tetragonal TiSrO$_3$ [I4/mcm], Au$_{\mathrm{Ti}}$, spin magnetic moments of 1 and 0 μB in charge states -2 and -3, respectively
functional: DD-r²SCAN + one-dimensional multiphonon theory with HSE06 coupling
remark: one charge is never the lowest (negative U); one vibration describes it poorly; depends on the cell's size; may include a distortion of the host itself; other routes probably dominate; depends on where the coupling is taken; such values missed their lab check badly, and real capture can be far faster
σ$_p$(T = 300 K) for direct multiphonon capture of a hole at a defect of charge -3: 1.8e-17 cm²

rutile (TiO$_2$), Mo$_{\mathrm{Ti}}$, spin magnetic moments of 1 and 2 μB in charge states +1 and 0, respectively
functional: HISS + one-dimensional multiphonon theory with HSE06 coupling
remark: depends on the cell's size; from an extrapolated curve; other routes probably dominate; such values missed their lab check badly, and real capture can be far faster
direct multiphonon electron capture cross-section at 300 K, charge state +1: 1.9e-17 cm²

hexagonal La2O3 [P-3m1], C on O's site, net spin 1 μB at charge +1 and 2 μB at charge 0, in a metastable form at charge +1
functional: DD-r²SCAN + one-dimensional multiphonon theory with HSE06 coupling
remark: one charge is never the lowest (negative U); a lower electronic state was found; the host also self-traps holes; depends on where the coupling is taken; such values missed their lab check badly, and real capture can be far faster
σ$_p$(T = 300 K) for direct multiphonon capture of a hole at a defect of charge 0: 7.7e-23 cm²

zinc-blende Si$_{0.5}$Ge$_{0.5}$, P$_{\mathrm{Si}}$–V$_{\mathrm{Si}}$ center, chemically ordered alloy, total spin moment of 2 μ_B in the -1 charge state and 1 μ_B in the -2 charge state
functional: HSE06 + one-dimensional multiphonon theory
remark: the same atoms are lower as another defect; the spin is unsure; from an extrapolated curve; such values missed their lab check badly, and real capture can be far faster
direct multiphonon electron capture cross-section at 300 K, charge state -1: 2.3e-16 cm²
direct multiphonon electron capture cross-section at 150 K, charge state -1: 5.6e-17 cm²
direct multiphonon electron capture cross-section at 450 K, charge state -1: 3.7e-16 cm²
direct multiphonon electron capture coefficient at 300 K for the defect in charge state -1: 4.7e-09 cm³/s
E$_σ$ for electron capture near 300 K, initial charge state q = -1: 0.04 eV

baddeleyite-type HfO$_2$, W$_{\mathrm{Hf}}$–V$_{\mathrm{O}}$ center, O site surrounded by 3 Hf atoms averaging 2.08 Å away, m$_{tot}$(q = -2) = 2 μB, m$_{tot}$(q = -3) = 1 μB
functional: HSE06 + one-dimensional multiphonon theory
remark: the spin is unsure; other routes probably dominate; such values missed their lab check badly, and real capture can be far faster
direct multiphonon electron capture cross-section at 300 K, charge state -2: 1.3e-20 cm²
direct multiphonon electron capture cross-section at 150 K, charge state -2: 1e-21 cm²
direct multiphonon electron capture cross-section at 450 K, charge state -2: 3.7e-20 cm²
direct multiphonon electron capture coefficient at 300 K for the defect in charge state -2: 1.2e-13 cm³/s
E$_σ$ for electron capture near 300 K, initial charge state q = -2: 0.08 eV

AlN, B$_{\mathrm{Al}}$–V$_{\mathrm{N}}$ center, spin magnetic moments of 0 and 1 μB in charge states +3 and +2, respectively
functional: DD-r²SCAN + one-dimensional multiphonon theory with HSE06 coupling
remark: the repulsion is overstated; such values missed their lab check badly, and real capture can be far faster
σ$_p$(T = 300 K) for direct multiphonon capture of a hole at a defect of charge +2: 5.3e-22 cm²

GaN, Li$_{\mathrm{Ga}}$–Mg$_{\mathrm{Ga}}$ center, spin magnetic moments of 2 and 1 μB in charge states -1 and -2, respectively
functional: DD-r²SCAN + one-dimensional multiphonon theory with HSE06 coupling
remark: the pair isn't bound at some charges; from an extrapolated curve; near or past the s-wave limit, so it only shows fast capture; such values missed their lab check badly, and real capture can be far faster
σ$_p$(T = 300 K) for direct multiphonon capture of a hole at a defect of charge -2: 2.9e-14 cm²

zinc-blende InP [F-43m], Cr on In's site, net spin 3 μB at charge 0 and 4 μB at charge -1
functional: DD-r²SCAN + one-dimensional multiphonon theory with HSE06 coupling
remark: from an extrapolated curve; other routes probably dominate; such values missed their lab check badly, and real capture can be far faster
direct multiphonon electron capture cross-section at 300 K, charge state 0: 4.8e-22 cm²
σ$_p$(T = 300 K) for direct multiphonon capture of a hole at a defect of charge -1: 8.9e-24 cm²